Relaxed structures from a DFT study of HBr adsorbed on fluorinated α-Al2O3(0001), with 5.1 terminal F and 5.1 bridging F per nm²

They can include metastable forms and reference structures, such as a clean host or a free molecule. Learned potentials proposed many of the starting structures, and made any amorphous part.

A slab (Al56BrF28HO70), relaxed in r2SCAN+rVV10 with the first 42 atoms held:
156
Lattice="12.5758 0 0 -6.2879 10.891 0 0 0 28" pbc="T T F"
F 8.126 1.446 5.001
F 3.639 3.002 5.001
F -0.848 4.56 5
F 7.23 6.113 5.001
F 2.74 7.672 5
F -1.755 9.225 5
F 6.331 10.783 5
Al 0.031 0.167 6.603
Al 8.114 1.724 6.604
Al 3.624 3.28 6.603
Al -0.867 4.836 6.604
Al 7.217 6.391 6.604
Al 2.726 7.947 6.604
Al -1.766 9.503 6.603
F 8.436 0.029 7.319
F 3.944 1.585 7.319
F -0.547 3.14 7.318
F 7.538 4.697 7.318
F 3.046 6.253 7.318
F -1.444 7.808 7.318
F 6.639 9.364 7.318
O 11.106 0.622 7.385
O 1.325 1.072 7.357
O 6.614 2.178 7.385
O 9.409 2.628 7.357
O 2.123 3.734 7.385
O 4.918 4.184 7.357
O -2.368 5.29 7.385
O 0.427 5.74 7.357
O 5.716 6.846 7.385
O -4.065 7.295 7.357
O 1.225 8.402 7.385
O 4.02 8.852 7.357
O -3.267 9.957 7.385
O -0.472 10.407 7.357
Al 5.508 1.033 8.221
Al 1.017 2.589 8.221
Al 9.102 4.145 8.221
Al 4.61 5.701 8.221
Al 0.118 7.257 8.221
Al -4.372 8.813 8.221
Al 3.712 10.369 8.221
Al 2.661 0.469 8.544
Al 10.748 2.026 8.542
Al 6.256 3.581 8.54
Al 1.763 5.137 8.543
Al -2.725 6.694 8.541
Al 5.357 8.25 8.543
Al 0.867 9.806 8.543
O 4.289 0.109 9.469
O 6.812 0.527 9.483
O 9.612 0.898 9.462
O -0.201 1.667 9.467
O 2.322 2.08 9.486
O 5.118 2.456 9.466
O 7.879 3.226 9.458
O 10.409 3.641 9.482
O 0.627 4.012 9.469
O 3.39 4.778 9.468
O 5.913 5.195 9.488
O 8.713 5.57 9.466
O -1.099 6.334 9.468
O 1.424 6.75 9.492
O 4.221 7.123 9.47
O 6.983 7.889 9.47
O -3.067 8.305 9.488
O -0.269 8.679 9.47
O 2.495 9.441 9.469
O 5.018 9.857 9.489
O -4.765 10.233 9.471
Al 0.009 0.012 10.303
Al 8.102 1.569 10.29
Al 3.607 3.12 10.29
Al -0.884 4.676 10.296
Al 7.202 6.234 10.291
Al 2.712 7.789 10.299
Al -1.781 9.345 10.296
Al 5.38 1.027 10.819
Al 0.876 2.582 10.825
Al 8.972 4.145 10.813
Al 4.479 5.698 10.818
Al -0.012 7.255 10.822
Al -4.507 8.812 10.822
Al 3.579 10.366 10.825
O 8.345 0.135 11.627
O 11.167 0.507 11.617
O 3.866 1.692 11.649
O 6.662 2.069 11.624
O 9.182 2.499 11.619
O 2.169 3.624 11.626
O 7.458 4.811 11.642
O -2.32 5.186 11.626
O 0.205 5.598 11.65
O 5.761 6.739 11.636
O 1.274 8.296 11.641
O -3.219 9.847 11.631
O 1.105 0.927 11.651
O -0.634 3.247 11.656
O 4.696 4.041 11.651
O 2.97 6.363 11.658
O 8.289 7.155 11.651
O -1.523 7.918 11.655
O 3.799 8.708 11.663
O 6.56 9.471 11.666
O -0.693 10.262 11.652
Al 2.726 0.566 12.578
Al 10.789 2.11 12.598
Al 6.333 3.672 12.564
Al 1.825 5.237 12.572
Al -2.659 6.791 12.582
Al 5.424 8.355 12.59
Al 0.944 9.914 12.585
Al 12.445 0.007 12.903
Al 7.988 1.559 12.882
Al 3.476 3.106 12.879
Al -1.019 4.668 12.888
Al 7.079 6.229 12.881
Al 2.578 7.795 12.897
Al -1.909 9.341 12.89
F 9.573 1.046 13.643
O 6.866 0.425 13.729
O 2.372 1.973 13.733
O 10.451 3.541 13.74
O 5.977 5.078 13.729
O 1.479 6.642 13.739
O -3.021 8.201 13.738
O -0.414 1.526 13.764
F 5.042 2.57 13.803
O 7.663 3.076 13.752
F 0.555 4.128 13.801
O 3.162 4.617 13.76
F 8.639 5.68 13.795
O -1.316 6.189 13.761
F 4.146 7.208 13.821
O 6.759 7.735 13.771
F -0.347 8.79 13.815
O 2.285 9.309 13.787
O 5.057 9.756 13.771
F -4.84 10.344 13.813
O -2.216 10.856 13.762
Al 5.367 0.875 14.509
Al 0.873 2.432 14.512
Al 8.95 3.974 14.521
Al 4.469 5.513 14.459
Al -0.025 7.096 14.512
Al -4.523 8.651 14.513
Al 3.577 10.134 14.669
F 9.663 0.3 15.928
F 5.341 1.143 16.116
F 0.882 2.715 16.117
F 8.899 4.294 16.117
F 4.465 5.73 16.101
F -0.012 7.35 16.123
F -4.568 8.896 16.125
H 4.131 7.238 16.591
Br 3.812 8.635 16.847

A slab (Al56BrF28HO70), relaxed in r2SCAN+rVV10 with the first 42 atoms held:
156
Lattice="12.5758 0 0 -6.2879 10.891 0 0 0 28" pbc="T T F"
F 8.126 1.446 5.001
F 3.639 3.002 5.001
F -0.848 4.56 5
F 7.23 6.113 5.001
F 2.74 7.672 5
F -1.755 9.225 5
F 6.331 10.783 5
Al 0.031 0.167 6.603
Al 8.114 1.724 6.604
Al 3.624 3.28 6.603
Al -0.867 4.836 6.604
Al 7.217 6.391 6.604
Al 2.726 7.947 6.604
Al -1.766 9.503 6.603
F 8.436 0.029 7.319
F 3.944 1.585 7.319
F -0.547 3.14 7.318
F 7.538 4.697 7.318
F 3.046 6.253 7.318
F -1.444 7.808 7.318
F 6.639 9.364 7.318
O 11.106 0.622 7.385
O 1.325 1.072 7.357
O 6.614 2.178 7.385
O 9.409 2.628 7.357
O 2.123 3.734 7.385
O 4.918 4.184 7.357
O -2.368 5.29 7.385
O 0.427 5.74 7.357
O 5.716 6.846 7.385
O -4.065 7.295 7.357
O 1.225 8.402 7.385
O 4.02 8.852 7.357
O -3.267 9.957 7.385
O -0.472 10.407 7.357
Al 5.508 1.033 8.221
Al 1.017 2.589 8.221
Al 9.102 4.145 8.221
Al 4.61 5.701 8.221
Al 0.118 7.257 8.221
Al -4.372 8.813 8.221
Al 3.712 10.369 8.221
Al 2.662 0.471 8.542
Al 10.749 2.026 8.543
Al 6.254 3.581 8.544
Al 1.765 5.138 8.542
Al -2.726 6.693 8.54
Al 5.356 8.249 8.543
Al 0.868 9.806 8.541
O 4.289 0.11 9.469
O 6.814 0.526 9.488
O 9.612 0.9 9.469
O -0.2 1.661 9.469
O 2.323 2.078 9.488
O 5.116 2.454 9.471
O 7.882 3.22 9.468
O 10.405 3.639 9.483
O 0.629 4.01 9.462
O 3.392 4.779 9.467
O 5.915 5.192 9.486
O 8.711 5.568 9.465
O -1.103 6.338 9.458
O 1.426 6.753 9.482
O 4.221 7.124 9.468
O 6.984 7.89 9.468
O -3.069 8.306 9.488
O -0.269 8.682 9.465
O 2.494 9.446 9.468
O 5.018 9.862 9.491
O -4.761 10.235 9.469
Al 0.017 0.01 10.298
Al 8.1 1.565 10.296
Al 3.603 3.124 10.302
Al -0.881 4.681 10.289
Al 7.2 6.232 10.289
Al 2.709 7.788 10.296
Al -1.78 9.345 10.291
Al 5.374 1.032 10.821
Al 0.885 2.587 10.825
Al 8.973 4.139 10.819
Al 4.47 5.694 10.824
Al -0.011 7.256 10.813
Al -4.503 8.81 10.818
Al 3.581 10.367 10.821
O 11.156 0.516 11.64
O 6.662 2.068 11.631
O -0.637 3.247 11.627
O 2.185 3.618 11.616
O 7.459 4.804 11.648
O -2.32 5.181 11.623
O 0.199 5.61 11.62
O 5.763 6.736 11.626
O 8.289 7.153 11.65
O -1.524 7.922 11.642
O 1.274 8.297 11.626
O 3.799 8.71 11.649
O -3.221 9.851 11.635
O 8.358 0.139 11.654
O 1.104 0.929 11.663
O 3.865 1.692 11.666
O 9.188 2.483 11.651
O 4.698 4.039 11.651
O 2.959 6.359 11.656
O 6.564 9.474 11.657
O -0.694 10.267 11.65
Al 2.73 0.576 12.59
Al 10.825 2.135 12.584
Al 6.32 3.677 12.577
Al 1.807 5.222 12.597
Al -2.649 6.784 12.563
Al 5.419 8.349 12.571
Al 0.934 9.903 12.581
Al 12.459 0.017 12.897
Al 7.972 1.562 12.889
Al 3.463 3.118 12.903
Al -0.995 4.67 12.882
Al 7.069 6.218 12.878
Al 2.575 7.779 12.888
Al -1.903 9.341 12.88
F 0.59 4.156 13.644
O 6.861 0.421 13.737
O 10.459 3.537 13.729
O 5.965 5.084 13.732
O 1.469 6.652 13.739
O -3.005 8.19 13.727
O 5.073 9.754 13.739
F 9.535 1.011 13.814
O -0.41 1.53 13.786
O 2.363 1.977 13.77
F 5.042 2.565 13.812
O 7.665 3.077 13.761
O 3.179 4.638 13.764
F 8.635 5.682 13.802
O -1.319 6.188 13.751
F 4.148 7.239 13.801
O 6.756 7.73 13.76
F -0.343 8.791 13.794
O 2.277 9.301 13.761
F -4.836 10.32 13.819
O -2.223 10.847 13.77
Al 5.358 0.872 14.513
Al 8.96 3.988 14.508
Al 4.466 5.544 14.511
Al -0.032 7.086 14.52
Al -4.513 8.625 14.46
Al 3.568 10.208 14.512
Al 0.882 2.359 14.665
F 0.688 3.41 15.931
F 5.313 1.117 16.124
F 8.933 4.255 16.115
F 4.476 5.828 16.116
F -0.084 7.407 16.116
F -4.509 8.842 16.101
F 3.584 10.464 16.122
H -4.856 10.352 16.594
Br 1.107 0.856 16.847

A slab (Al56BrF28HO70), relaxed in r2SCAN+rVV10 with the first 42 atoms held:
156
Lattice="12.5758 0 0 -6.2879 10.891 0 0 0 28" pbc="T T F"
F 8.126 1.446 5.001
F 3.639 3.002 5.001
F -0.848 4.56 5
F 7.23 6.113 5.001
F 2.74 7.672 5
F -1.755 9.225 5
F 6.331 10.783 5
Al 0.031 0.167 6.603
Al 8.114 1.724 6.604
Al 3.624 3.28 6.603
Al -0.867 4.836 6.604
Al 7.217 6.391 6.604
Al 2.726 7.947 6.604
Al -1.766 9.503 6.603
F 8.436 0.029 7.319
F 3.944 1.585 7.319
F -0.547 3.14 7.318
F 7.538 4.697 7.318
F 3.046 6.253 7.318
F -1.444 7.808 7.318
F 6.639 9.364 7.318
O 11.106 0.622 7.385
O 1.325 1.072 7.357
O 6.614 2.178 7.385
O 9.409 2.628 7.357
O 2.123 3.734 7.385
O 4.918 4.184 7.357
O -2.368 5.29 7.385
O 0.427 5.74 7.357
O 5.716 6.846 7.385
O -4.065 7.295 7.357
O 1.225 8.402 7.385
O 4.02 8.852 7.357
O -3.267 9.957 7.385
O -0.472 10.407 7.357
Al 5.508 1.033 8.221
Al 1.017 2.589 8.221
Al 9.102 4.145 8.221
Al 4.61 5.701 8.221
Al 0.118 7.257 8.221
Al -4.372 8.813 8.221
Al 3.712 10.369 8.221
Al 2.662 0.469 8.543
Al 10.749 2.026 8.541
Al 6.255 3.582 8.543
Al 1.765 5.138 8.543
Al -2.729 6.692 8.545
Al 5.358 8.249 8.542
Al 0.867 9.805 8.54
O 4.288 0.11 9.468
O 6.812 0.527 9.488
O 9.611 0.903 9.466
O -0.201 1.667 9.468
O 2.323 2.083 9.492
O 5.119 2.456 9.47
O 7.882 3.221 9.47
O 10.407 3.638 9.488
O 0.629 4.011 9.47
O 3.393 4.773 9.469
O 5.916 5.189 9.489
O 8.709 5.566 9.471
O -1.101 6.332 9.469
O 1.422 6.751 9.483
O 4.222 7.122 9.462
O 6.985 7.89 9.467
O -3.067 8.304 9.486
O -0.272 8.68 9.466
O 2.49 9.45 9.459
O 5.019 9.865 9.482
O -4.762 10.235 9.469
Al 0.014 0.008 10.296
Al 8.1 1.566 10.291
Al 3.61 3.122 10.299
Al -0.883 4.677 10.297
Al 7.195 6.235 10.303
Al 2.712 7.793 10.29
Al -1.783 9.343 10.29
Al 5.378 1.031 10.818
Al 0.886 2.588 10.822
Al 8.967 4.144 10.822
Al 4.478 5.699 10.825
Al -0.01 7.25 10.819
Al -4.513 8.806 10.825
Al 3.582 10.368 10.813
O 8.357 0.143 11.643
O 11.155 0.518 11.627
O 1.104 0.93 11.65
O 6.659 2.071 11.636
O 2.172 3.628 11.64
O -2.321 5.18 11.632
O 2.956 6.358 11.628
O 5.777 6.73 11.617
O -1.524 7.915 11.649
O 1.272 8.293 11.624
O 3.792 8.722 11.62
O -3.22 9.848 11.627
O 3.869 1.695 11.658
O 9.187 2.488 11.651
O -0.625 3.25 11.655
O 4.697 4.04 11.663
O 7.458 4.803 11.667
O 0.205 5.595 11.652
O 8.291 7.15 11.652
O 6.552 9.47 11.657
O -0.694 10.265 11.651
Al 2.723 0.569 12.572
Al 10.815 2.124 12.582
Al 6.322 3.688 12.591
Al 1.843 5.246 12.585
Al -2.663 6.789 12.578
Al 5.399 8.333 12.598
Al 0.943 9.896 12.564
Al 12.455 0 12.889
Al 7.977 1.562 12.881
Al 3.476 3.128 12.897
Al -1.011 4.674 12.891
Al 7.055 6.23 12.904
Al 2.598 7.782 12.883
Al -1.914 9.329 12.879
F 4.183 7.27 13.643
O 6.876 0.411 13.729
O 2.377 1.974 13.739
O 10.453 3.533 13.739
O 1.477 6.649 13.729
O -3.018 8.196 13.733
O 5.062 9.764 13.74
F 9.537 1.012 13.795
O -0.418 1.521 13.762
F 5.045 2.541 13.821
O 7.657 3.067 13.771
F 0.551 4.123 13.815
O 3.183 4.641 13.787
O 5.955 5.089 13.771
F 8.634 5.676 13.814
O -1.318 6.189 13.762
O 6.772 7.75 13.765
F -0.348 8.793 13.804
O 2.274 9.3 13.752
F -4.835 10.351 13.802
O -2.227 10.841 13.761
Al 5.367 0.846 14.46
Al 0.873 2.428 14.513
Al 8.95 3.984 14.514
Al -0.022 7.099 14.509
Al -4.517 8.656 14.512
Al 3.561 10.198 14.521
Al 4.474 5.468 14.668
F 4.271 6.522 15.93
F 5.365 1.063 16.101
F 0.888 2.683 16.123
F 8.904 4.228 16.125
F -0.049 7.366 16.116
F -4.507 8.938 16.117
F 3.509 10.518 16.118
H 5.034 2.574 16.591
Br 4.712 3.97 16.848
